DFT results

Task: estimate the r2SCAN result for CsRb2ZnH5 [I4/mcm].
Answer: mean Bader basin volume V_Bader of Cs 38.5 Å^3, mean Bader basin volume V_Bader of Rb 29.2 Å^3, mean Bader basin volume V_Bader of Zn 17.5 Å^3 and mean Bader basin volume V_Bader of H 14.6 Å^3

Task: estimate the r2SCAN result for La2Y2Rh3 [No. 199].
Answer: mean Bader basin volume V_Bader of La 23.4 Å^3, mean Bader basin volume V_Bader of Y 16.4 Å^3 and mean Bader basin volume V_Bader of Rh 30.2 Å^3

Task: estimate the r2SCAN+U+rVV10 result for RbBiNiCl6 [P312].
Answer: mean Bader basin volume V_Bader of Rb 28.7 Å^3, mean Bader basin volume V_Bader of Bi 20.5 Å^3, mean Bader basin volume V_Bader of Ni 10.3 Å^3 and mean Bader basin volume V_Bader of Cl 32.6 Å^3

Q: What does r2SCAN+rVV10 give for SrYSe2 [R-3m]?
A: The mean Bader basin volume V_Bader of Sr is 18.9 Å^3, the mean Bader basin volume V_Bader of Y is 16.4 Å^3 and the mean Bader basin volume V_Bader of Se is 35.2 Å^3.

Task: estimate the r2SCAN+U result for K2BaMnV2O8 [P-3m1].
Answer: mean Bader basin volume V_Bader of K 17.0 Å^3, mean Bader basin volume V_Bader of Ba 24.8 Å^3, mean Bader basin volume V_Bader of Mn 9.8 Å^3, mean Bader basin volume V_Bader of V 7.3 Å^3 and mean Bader basin volume V_Bader of O 15.5 Å^3

Q: What does r2SCAN give for RbSrRhF6 [No. 74]?
A: The mean Bader basin volume V_Bader of Rb is 27.5 Å^3, the mean Bader basin volume V_Bader of Sr is 16.7 Å^3, the mean Bader basin volume V_Bader of Rh is 12.3 Å^3 and the mean Bader basin volume V_Bader of F is 15.6 Å^3.

Q: What does r2SCAN give for Sc2MnSi [Amm2]?
A: The mean Bader basin volume V_Bader of Sc is 12.6 Å^3, the mean Bader basin volume V_Bader of Mn is 23.6 Å^3 and the mean Bader basin volume V_Bader of Si is 26.6 Å^3.

Q: What does r2SCAN give for Mg6ZnGa [I4/mmm]?
A: The mean Bader basin volume V_Bader of Mg is 16.1 Å^3, the mean Bader basin volume V_Bader of Zn is 30.5 Å^3 and the mean Bader basin volume V_Bader of Ga is 35.3 Å^3.